According to r²SCAN+U, Mn2PtO6 [Pnnm] has an energy relative to competing phases of 6 meV/atom.

According to r²SCAN, Al3 Co2 Mn1 [P-3m1] has an energy relative to competing phases of 69 meV/atom and a total DOS at the Fermi energy of 0.34 per eV per atom.

According to HSE06, rhombohedral lead scandium niobate [R3] (remark: with spin-orbit coupling) has an energy relative to competing phases of 37 meV/atom.

At the r²SCAN+rVV10 level, BeF2 [Cmc21] shows an energy relative to competing phases of 44 meV/atom.

At the r²SCAN+rVV10 level, Ni27 Sb20 Sm12 [Pmm2] shows an energy relative to competing phases of -5 meV/atom and a total DOS at the Fermi energy of 0.48 per eV per atom.

At the r²SCAN+rVV10 level, Ag1 Bi1 Mg1 Na1 Pd1 Sb1 [R3m] (remark: with spin-orbit coupling) shows an energy relative to competing phases of 131 meV/atom.

According to r²SCAN, AgO [C2/m] has an energy relative to competing phases of 23 meV/atom and a total DOS at the Fermi energy of 0.20 per eV per atom.

At the r²SCAN+rVV10 level, Cs2SrCdBiAs [Pbam] (remark: with spin-orbit coupling) shows an energy relative to competing phases of 75 meV/atom.

At the r²SCAN level, N1 Si1 Ti2 [P6_3/mmc] shows an energy relative to competing phases of 59 meV/atom and a total DOS at the Fermi energy of 0.32 per eV per atom.

At the r²SCAN+rVV10 level, Al1 C1 N1 Si1 [Pmn2_1] shows an energy relative to competing phases of 53 meV/atom.

According to r²SCAN, vacancy-ordered double perovskite Cs2SnCl6 [Fm-3m] has an energy relative to competing phases of -85 meV/atom.

According to r²SCAN, KAgMo6S6 [P-6] has an energy relative to competing phases of 63 meV/atom and a total DOS at the Fermi energy of 0.01 per eV per atom.

According to r²SCAN, Mn3Al2Si4 [I4/mmm] has an energy relative to competing phases of 32 meV/atom and a total DOS at the Fermi energy of 0.14 per eV per atom.